Computed values

(101) surface of α-cristobalite SiO2 with a single-silanol density of 4.9 nm⁻², etch step (*NH)(*O)2SiF + CH3F(g) → (*NH)(*O)SiF2 + *OCH3 (CH3F breaking the Si-O back bond; NH in place of one of the site's O neighbours), lateral cell size: 1.63 nm² by r2SCAN+rVV10 (remark: this method missed its lab check on barriers) -> activation barrier (from the adsorbed state) 3.30 eV, transition-state energy (relative to the separated reactants) 2.84 eV, reverse barrier 1.85 eV
otherwise H-covered Si(001)-2×1, reaction Si2H6(g) → SiH3* + SiH3* (dissociative adsorption) at the two atoms of one dimer (bare Si and bare Si), 2.36 nm² cell by HSE06-D3(BJ)//r2SCAN+rVV10 with a CCSD(T) cluster correction (remark: r2SCAN+rVV10 missed its lab check on barriers) -> activation barrier (from the adsorbed state) 0.74 eV, transition-state energy (relative to the separated reactants) 0.29 eV, reverse barrier 3.05 eV, overall barrier (largest rise from any state to a later one) 0.74 eV
otherwise clean Si(001)-2×1, reaction H* + H* → H2(g) (recombinative desorption) at facing atoms of two dimer rows (Si-H and Ge-H), 2.36 nm² cell by HSE06-D3(BJ)//r2SCAN+rVV10 (remark: r2SCAN+rVV10 missed its lab check on barriers; a bare dimer is flat rather than buckled in some state; a spin crossing wasn't calculated; a state with two lone dangling bonds may have a lower, spin-polarized form) -> activation barrier 2.28 eV
(0001)-oriented β-Si3N4 covered by NH2 and NH species at respective areal densities of 6.0 and 6.0 per nm², etch step (*N)2(*NH)SiF + H2O(g) → (*N)2SiF(OH)···*NH2 (H2O adding across the Si-N back bond (to *NH); biaxially strained by -2%), lateral cell size: 1.44 nm² by HSE06-D3(BJ)//r2SCAN+rVV10 with a ωB97M-V cluster correction (remark: r2SCAN+rVV10 missed its lab check on barriers) -> activation barrier (from the adsorbed state) 1.92 eV, transition-state energy (relative to the separated reactants) 1.50 eV, reverse barrier 0.80 eV
O-terminated TiN(111) with 1 ML O on the sites of the next N layer and H on 1/3 of the O atoms, reaction Ru(tmm)(CO)3 → Ru(tmm)(CO)2* + CO (Ru(tmm)(CO)3 = tricarbonyl(trimethylenemethane)ruthenium), 0.93 nm² periodic slab model by optB88-vdW//r2SCAN+rVV10 (remark: r2SCAN+rVV10 missed its lab check on barriers; a structure isn't fully relaxed; an approximate top, which may be no true saddle) -> activation barrier (from the adsorbed state) 1.71 eV, transition-state energy (relative to the separated reactants) 0.91 eV